Simulation summary

anatase TiO2 with 1 Zn for Ti and 2 Sb for Ti in 8 formula units, lowest arrangement found, stress-free, space group P2 / DD-PBE0 on r²SCAN+rVV10 geometries (remark: not checked against measurements) / calculated band-gap energy: 3.9 eV
amorphous In₂O₃, O atom (bonded to 3 In; 2.25 Å from the defect) at interstitial H (charge -1; as a hydroxyl; nearest metals In at 2.7 Å, In at 2.8 Å, In at 2.9 Å, In at 3.0 Å and In at 3.1 Å) / HSE06 on r²SCAN geometries (remark: such values missed their lab check; a learned potential made the glass; it may ionize in a larger cell; metals trap two of the electrons, and in HSE06 such forms are almost never as stable as charge +1) / C_Q(¹⁷O): -4.95 MHz
amorphous oxide of In and Zn in the atomic ratio 1:3, Zn atom (bonded to 4 O; 3.35 Å from the defect) (the lower in shift of 2 such) at an O vacancy (charge +2; the missing O was bonded to 1 In and 3 Zn; nearest metals Zn at 1.7 Å, In at 2.0 Å, Zn at 2.6 Å, Zn at 3.1 Å and Zn at 3.2 Å) / DFT-r2SCAN (remark: not checked against measurements; a learned potential made the glass; without the cell's charged background, about 0.2 eV higher per unit of positive charge; with the core hole its sign may differ) / Zn 1s XPS binding energy shift (initial-state approximation) referenced to the mean of all Zn sites in the defect-free film: -0.09 eV / Zn 1s BE shift (initial state only, same atom, defective minus pristine): -0.04 eV
the product complex of the gas-phase ligand exchange Ir(acac)(CO)2 + AlH(CH3)2 → IrH(CO)2 + Al(acac)(CH3)2, singlet; acac: acetylacetonate / PBE0-D3(BJ)//ωB97X-D3(BJ) (remark: not checked against measurements) / H − H(separated reactants) at 298 K: -191.9 kJ mol⁻¹
Ir in Fm3̄m, complex of two aluminum atoms replacing two iridium atoms, supercell with 108 lattice sites / RPBE on rescaled r²SCAN geometries (remark: the same calculation in r2SCAN missed its lab check on indium's pairs in Cu and Ag) / Eb of the most stable configuration found (Eb > 0 for attraction): -0.050 eV
amorphous Al₂O₃ surface with an OH density of 7.2 nm⁻², reaction [C2H5O]* + MoF6 → F* + [C2H5O]MoF5 at a full inhibitor layer of ethanol (bound by EtOH + OH* → C2H5O* + H2O; 5.4 per nm²), less one molecule per cell,, 1.11 nm² periodic slab, gas held at 10 Pa / transition-state theory on HSE06-D3(BJ)//r²SCAN+rVV10 (remark: not checked against measurements; from a constrained structure, not a true saddle; one patch of a glass that a learned potential made; the slab has a lower form; with estimated vibrations) / kB T² d ln k/dT for the reaction from the adsorbed state at 400 °C: 0.39 eV / log10 of the first-order rate constant for reaction of the adsorbed species, in s⁻¹, at 400 °C: 10.3 / base-10 logarithm of the reverse rate coefficient in s⁻¹ at 400 °C: 2.0 / log10 of the reaction probability at 400 °C: -4.2
a single Pt adatom on Ni(110) / RPBE (remark: the same calculation in r2SCAN+rVV10 missed its lab check on barriers) / activation energy for adatom hopping along the easiest direction: 0.515 eV / second-lowest directional hopping barrier for surface diffusion: 1.497 eV / energy barrier for the exchange mechanism with a surface atom: 0.484 eV
alpha-quartz GeO2 in P3121, Fe on Ge's site / DD-RSH-CAM (remark: the carriers may be the host's own; a charge may not be stable; this method missed its lab check) / q_max (stable charge states): 2 e
α-cristobalite SiO₂(101) with 4.9 Q3 silanols (single Si-OH) per nm², reaction O-H* + SiMe3(OEt) → O-SiMe2(OEt)* + CH4 (first ligand exchange), 1.63 nm² surface cell / HSE06-D3(BJ)//r²SCAN+rVV10 (remark: r2SCAN+rVV10 missed its lab check on barriers) / activation barrier from the adsorbed state: 2.07 eV / ETS relative to separated reactants: 1.14 eV / Ea,rev (from adsorbed products): 3.30 eV / ΔE‡_overall, largest rise from any state to a subsequent one, desorption step included: 2.07 eV
gas-phase reaction HfCpCl3 + Si(OH)(NH2)3 → Hf(OSi(NH2)3)Cl3 + CpH, second reactant: a molecular model of a silanol on nitride; surface modeled: silicon nitride / PW6B95-D3(BJ)//ωB97X-D3(BJ) (remark: not checked against measurements; the new group bends back onto the metal, which a surface may not allow) / reaction enthalpy ΔHr (298 K): -20.5 kJ mol⁻¹
amorphous In-Ga-Zn-O (In:Ga:Zn = 2:1:1), O atom (bonded to 2 Ga and 2 Zn; 3.19 Å from the defect) at an O vacancy (charge 0; the missing O was bonded to 2 Ga and 1 Zn; nearest metals Ga at 1.4 Å, Ga at 1.5 Å, Zn at 2.1 Å, Ga at 2.8 Å and Ga at 3.7 Å) / HSE06 on r²SCAN geometries (remark: such values missed their lab check; a learned potential made the glass) / C_Q(¹⁷O): -3.43 MHz
a-Zr₂Al₂O₇, reaction Zr-O + H2O → Zr-OH + H-O of one molecule with one Zr-O bond, one representative site: d(Zr–O) = 2.38 Å, attacked Zr neighbors 7 O, leaving O neighbors 1 Al + 3 Zr, ∠Zr–O–X = 87°, 90°, 129° from this bond / r²SCAN+rVV10 (remark: a learned potential made the glass; other bonds change too; the molecule splits at another bond first; the attacked bond doesn't fully break) / zero-point contribution to the energy of reaction (referenced to the isolated molecule and pristine glass): 0.16 eV